First-principles data

WC gives RbCl (space group P63/mmc) a minimum optical phonon frequency ω_min at the Γ point (imaginary modes negative) of 42.15 cm⁻¹.